| crystal | case | theory | net Bader charge on the adsorbate [e] | work function change on adsorption (one adsorbate per 1.07 nm²) [eV] | highest harmonic wavenumber of the adsorbate [cm-1] |
|---|---|---|---|---|---|
| Al(Me-amd)Cl adsorbed on Al-terminated RuAl(100) | Me-amd: N,N'-dimethylacetamidinate | rev-vdW-DF2 | -1.94 | 0.79 | 2998 |